Simulation summary

Crystal	Symmetry	System	experimental value	Functional	Remark	Result
trigonal TiSiC2	P3m1	-	-	MACE-MPA-0 (machine-learned potential)	-	lowest optical phonon at the zone centre (negative if imaginary) 95.55 cm⁻¹
hexagonal HgCsSb	P63/mmc	-	-	DFT-r2SCAN	-	lowest optical phonon at the zone centre (negative if imaginary) 26.63 cm⁻¹
monoclinic Ta2AlLuO8	P2	-	-	SevenNet-l3i5 (machine-learned potential)	-	lowest optical phonon at the zone centre (negative if imaginary) 94.84 cm⁻¹
trigonal ZnMg2O3	P-3m1	+1.6% [0001] uniaxial strain, lateral dimensions fixed	-	r2SCAN+D4	-	lowest optical phonon at the zone centre (negative if imaginary) 135.0 cm⁻¹; mean electronic relative permittivity 3.467; long-wavelength refractive index (mean over directions) 1.862; birefringence (extraordinary less ordinary index) -0.009
tetragonal MgCdSeTe	P4/mmm	-	-	DFT-PBEsol	-	lowest optical phonon at the zone centre (negative if imaginary) -28.98 cm⁻¹
CuAu-type PtNi	-	-	-	DFT-PBE	-	lowest optical phonon at the zone centre (negative if imaginary) 171.2 cm⁻¹
tetragonal VCdBaO4	I4mm	-	-	CHGNet 0.3.0 (machine-learned potential)	-	lowest optical phonon at the zone centre (negative if imaginary) -129.0 cm⁻¹
trigonal CuLi2ClBr2	P3m1	-	-	PET-OMAD-S (machine-learned potential)	-	lowest optical phonon at the zone centre (negative if imaginary) -49.60 cm⁻¹
cubic WS3 (tungsten(VI) sulfide)	Pm-3m	-	-	optB88-vdW	doubtful	lowest optical phonon at the zone centre (negative if imaginary) 34.00 cm⁻¹
tetragonal PdRuGe	P4/nmm	-	-	PET-OMat-S (machine-learned potential)	-	lowest optical phonon at the zone centre (negative if imaginary) 54.60 cm⁻¹
orthorhombic Hf3ZrO8	C222	-	-	DFT-PBE	-	lowest optical phonon at the zone centre (negative if imaginary) 111.2 cm⁻¹
orthorhombic NiCuAgPt	Pmmm	-	-	PET-OMat-S (machine-learned potential)	-	lowest optical phonon at the zone centre (negative if imaginary) -36.86 cm⁻¹
In5P3As2	R3m	-	-	DFT-PBE	-	lowest optical phonon at the zone centre (negative if imaginary) 33.00 cm⁻¹
orthorhombic SiWO4	Cmmm	keeping the SiGeO4 lattice	-	DFT-PBEsol	-	lowest optical phonon at the zone centre (negative if imaginary) -173.7 cm⁻¹
cubic Ti3Hg	Pm-3m	-	-	MACE-MPA-0 (machine-learned potential)	-	lowest optical phonon at the zone centre (negative if imaginary) 114.0 cm⁻¹
hexagonal SnInNa2	P63/mmc	-	-	MACE-MPA-0 (machine-learned potential)	-	lowest optical phonon at the zone centre (negative if imaginary) -39.57 cm⁻¹
tetragonal Cu2GePBi	P4mm	-	-	PET-MAD-S 1.6 (machine-learned potential)	-	lowest optical phonon at the zone centre (negative if imaginary) -27.32 cm⁻¹
rhombohedral scandium(III) fluoride	R-3c	-	ScF3 (Pm-3m): refractive index 1.401 (at 589 nm, only one index listed)	DFT-PBE	-	lowest optical phonon at the zone centre (negative if imaginary) 22.27 cm⁻¹; mean electronic relative permittivity 2.231; long-wavelength refractive index (mean over directions) 1.494; birefringence (extraordinary less ordinary index) 0.000
tetragonal ScMgSe2I	I-4m2	under an applied pressure of 6 GPa	-	DFT-r2SCAN	-	lowest optical phonon at the zone centre (negative if imaginary) 20.03 cm⁻¹
tetragonal NiCo4Si10	I4/m	-	-	PET-OMat-S (machine-learned potential)	-	lowest optical phonon at the zone centre (negative if imaginary) 159.6 cm⁻¹
Au2PbPSb	Amm2	-	-	SevenNet-l3i5 (machine-learned potential)	-	lowest optical phonon at the zone centre (negative if imaginary) -44.49 cm⁻¹
β-indium(II) selenide	P63/mmc	+1% equibiaxial strain in (0001)	-	MACE-MPA-0+D3(BJ) (machine-learned potential)	-	lowest optical phonon at the zone centre (negative if imaginary) 16.79 cm⁻¹
YHF	F-43m	-	-	DFT-PBE	-	lowest optical phonon at the zone centre (negative if imaginary) 282.7 cm⁻¹
CdI2-type magnesium diiodide	-	-	-	r2SCAN+D3(BJ)	-	lowest optical phonon at the zone centre (negative if imaginary) 66.58 cm⁻¹